Calculated properties

We ran r2SCAN on a (010)-oriented βII-lithium zinc silicate surface (Li2O2-terminated, with ZnSiO beneath) and found that its outer atoms move out from slab middle (O) is -0.04 Å and its outer atoms move out from slab middle (Li) is -0.16 Å.
When H in an interstitial position (H_i) in zircon-type lanthanum vanadate is calculated with r2SCAN with HSE06 band edges, the zero phonon line (hole capture at charge 0) is 3.55 eV, the relaxation energy (hole capture at charge 0) is 1.16 eV, the mean phonon energy (hole capture at charge 0) is 80 meV, the lower bound on the Huang Rhys factor (hole capture at charge 0) is 14.6, the classical barrier to nonradiative capture (hole capture at charge 0) is 1.22 eV and the emission peak if radiative (hole capture at charge 0) is 2.39 eV.